PBEsol run on Al1 Mo1 N2 (space group Pmma, #51), at the lattice parameters of VMoN2 finished: calculated bandgap = 0.00 eV
PBEsol run on As1 Ba1 Mn1 (space group P4/nmm, #129) (remark: doubtful) finished: MCA energy (positive for easy-axis anisotropy) = 0.152 meV per atom
PBEsol run on FePd4Si2 (space group R-3m), on the lattice of FeRh4Si2 finished: mean nearest-neighbour distance = 2.434 Å, avg. 1NN shell distance (Pd site) = 2.690 Å
HSE06 run on YIrAgAl5 (space group C2/m), -1% uniaxial strain along [010] finished: calculated bandgap = 0.00 eV
PET-MAD-S 1.6 (machine-learned potential) run on Sc5GeTe4 (space group I4/m) finished: bulk modulus K = 63 GPa
EV93 run on Ga1 Li1 S1 Te1 (space group Cc, #9) (remark: doubtful) finished: hole conductivity effective mass (directional harmonic mean) = 0.628 m₀
LDA run on Co3Pd4Ni (space group Pmm2) finished: net magnetization = 0.95 μ_B/atom
vdW-DF3-opt2 run on Al1 Ir6 Ti5 (space group Immm, #71) finished: average volume per atom = 14.6 Å³/atom